SnMnAg2Cl6 (R-3) by r2SCAN+U+rVV10 -> theoretical band gap 3.20 eV
CdRb3B5O10 (P21/c) by r²SCAN -> bandgap pressure coefficient α_P 119 meV/GPa, theoretical bandgap volume deformation potential α_V -3.60 eV, theoretical logarithmic volume derivative of the minimum direct bandgap -3.41 eV, B 30.2 GPa